First-principles data

1. bare rutile SnO2(110), ordered monolayer of the thiol C11H24OS (R-SH → RS* + H*, R = 11-hydroxyundecyl, H* on a surface anion), 4.66 molecules per nm², 2 per cell: rev-vdW-DF2 (remark: this kind of calculation missed its lab check; sensitive to the slab's thickness) ML thickness (top atom of uncoated substrate to top atom of film, leaving out H) 14.1 Å
2. bare Al(111), ordered monolayer of the thiol C8H18S (R-SH → RS* + ½ H2, R = octyl), 3.63 molecules per nm², 1 per cell: rev-vdW-DF2 (remark: this kind of calculation missed its lab check) ML thickness (top atom of uncoated substrate to top atom of film, leaving out H) 8.9 Å
3. pristine (10-10) face of GaN, ordered monolayer of the carboxylic acid C19H38O2 (R-COOH → RCOO* + H*, R = octadecyl, H* on a surface anion), 2.43 molecules per nm², 2 per cell: rev-vdW-DF2 (remark: this kind of calculation missed its lab check) ML thickness (top atom of uncoated substrate to top atom of film, leaving out H) 12.2 Å
4. bare AlN(10-10), ordered monolayer of the alcohol C8H18O (R-OH → RO* + H*, R = octyl, H* on a surface anion), 4.32 molecules per nm², 2 per cell: rev-vdW-DF2 (remark: this kind of calculation missed its lab check) ML thickness (top atom of uncoated substrate to top atom of film, leaving out H) 9.0 Å
5. bare CoSi2(111), ending in a Si-Co-Si trilayer, ordered monolayer of the amine C12H27N (R-NH2 → RNH2*, R = dodecyl), 5.47 molecules per nm², 2 per cell: rev-vdW-DF2 (remark: this kind of calculation missed its lab check; not every molecule is bonded to the surface) ML thickness (top atom of uncoated substrate to top atom of film, leaving out H) 14.7 Å
6. pristine (010) surface of β-Ga2O3, ordered monolayer of the thiol C18H38S (R-SH → RS* + H*, R = octadecyl, H* on a surface anion), 4.37 molecules per nm², 3 per cell: rev-vdW-DF2 (remark: this kind of calculation missed its lab check) ML thickness (top atom of uncoated substrate to top atom of film, leaving out H) 19.9 Å
7. bare Ta(110) surface, ordered monolayer of the carboxylic acid C12H25NO2 (R-COOH → RCOO* + ½ H2, R = 11-aminoundecyl), 4.35 molecules per nm², 1 per cell: rev-vdW-DF2 (remark: this kind of calculation missed its lab check; a carboxylate has bent over, and binds through its carbon too) ML thickness (top atom of uncoated substrate to top atom of film, leaving out H) 13.8 Å
8. 4H-SiC (0001) bearing a single OH on each uppermost Si atom, ordered monolayer of the silanetriol C2H8O3Si (O-H* + R-Si(OH)3 → O-Si(OH)2R* + H2O, R = ethyl), 4.88 molecules per nm², 2 per cell: rev-vdW-DF2 (remark: this kind of calculation missed its lab check; on the hexagonally stacked one of this polytype's two terraces; the silanes aren't cross-linked) ML thickness (top atom of uncoated substrate to top atom of film, leaving out H) 4.4 Å
9. bare Ir(111) surface, ordered monolayer of the thiol C11H24S (R-SH → RS* + ½ H2, R = undecyl), 5.24 molecules per nm², 1 per cell: rev-vdW-DF2 (remark: this kind of calculation missed its lab check) ML thickness (top atom of uncoated substrate to top atom of film, leaving out H) 16.0 Å
10. bare Ni(111), ordered monolayer of the carboxylic acid C13H10O2 (R-COOH → RCOO* + ½ H2, R = biphenyl-4-yl), 3.21 molecules per nm², 1 per cell: rev-vdW-DF2 (remark: this kind of calculation missed its lab check) ML thickness (top atom of uncoated substrate to top atom of film, leaving out H) 9.0 Å
11. bare rutile TiO2(110), ordered monolayer of the thiol C11H22S (R-SH → RS* + H*, R = undec-10-enyl, H* on a surface anion), 5.23 molecules per nm², 2 per cell: rev-vdW-DF2 (remark: this kind of calculation missed its lab check; sensitive to the slab's thickness; not every molecule is bonded to the surface; protons moved, so the layer isn't quite the equation's product) ML thickness (top atom of uncoated substrate to top atom of film, leaving out H) 14.1 Å
12. bare NiAl(110), ordered monolayer of the thiol C12H23F3S (R-SH → RS* + ½ H2, R = 12,12,12-trifluorododecyl), 3.46 molecules per nm², 2 per cell: rev-vdW-DF2 (remark: this kind of calculation missed its lab check) ML thickness (top atom of uncoated substrate to top atom of film, leaving out H) 12.6 Å
13. bare Ag(111), ordered monolayer of the amine C12H27N (R-NH2 → RNH2*, R = dodecyl), 3.97 molecules per nm², 2 per cell: rev-vdW-DF2 (remark: this kind of calculation missed its lab check) ML thickness (top atom of uncoated substrate to top atom of film, leaving out H) 12.6 Å
14. bare β-Mo2N(001), ordered monolayer of the thiol C8H18S (R-SH → RS* + ½ H2, R = octyl), 3.69 molecules per nm², 2 per cell: rev-vdW-DF2 (remark: this kind of calculation missed its lab check; r2SCAN+rVV10's magnetism here may be an artefact) ML thickness (top atom of uncoated substrate to top atom of film, leaving out H) 8.6 Å
15. bare Rh(111) surface, ordered monolayer of the alkyne C20H38 (R-C≡CH → RCC* + ½ H2, R = octadecyl), 4.6 molecules per nm², 2 per cell: rev-vdW-DF2 (remark: this kind of calculation missed its lab check) ML thickness (top atom of uncoated substrate to top atom of film, leaving out H) 20.6 Å
16. bare rutile GeO2(110), ordered monolayer of the amine C4H11N (R-NH2 → RNH2*, R = butyl), 2.8 molecules per nm², 1 per cell: rev-vdW-DF2 (remark: this kind of calculation missed its lab check; sensitive to the slab's thickness) ML thickness (top atom of uncoated substrate to top atom of film, leaving out H) 3.1 Å
17. bare W(110) surface, ordered monolayer of the thiol C6H6S (R-SH → RS* + ½ H2, R = phenyl), 4.04 molecules per nm², 2 per cell: rev-vdW-DF2 (remark: this kind of calculation missed its lab check; a ring has leant over, and binds through its carbons) ML thickness (top atom of uncoated substrate to top atom of film, leaving out H) 5.0 Å
18. bare Au(111) surface, ordered monolayer of the amine C18H39N (R-NH2 → RNH2*, R = octadecyl), 3.92 molecules per nm², 2 per cell: rev-vdW-DF2 (remark: this kind of calculation missed its lab check; without the herringbone reconstruction; not every molecule is bonded to the surface) ML thickness (top atom of uncoated substrate to top atom of film, leaving out H) 18.3 Å